Compound & Symmetry & System & Theory & Work function [eV] \\
\hline
TiRh$_3$ & P6$_3$/mmc, hexagonal & (0001) surface plane, 10.8 Å film & r2SCAN & 4.65 \\